| crystal | method | remark | formation energy (against CH4(g) and H2(g)) [eV] |
|---|---|---|---|
| CH2CHCHC adsorbed on Ru(0001) | RPBE//rev-vdW-DF2 | the same calculation in rev-vdW-DF2 missed its lab check | 4.41 |